crystal & symmetry & system & experiment & method & net magnetization [μB/atom] \\
\hline
Fe4PdNi5 (110) & No. 47 & 8.2 Å film & - & r²SCAN & 1.6 \\
V2MoWO10 & No. 81 & - & - & BEEF-vdW & 0.1 \\
2H-vanadium diselenide & - & 2D sheet, 1 layer & - & rev-vdW-DF2+SOC & 0.3 \\
α-cobalt & No. 194 & - & saturation moment per atom 1.71 μB (298 K) & r2SCAN-L & 1.6 \\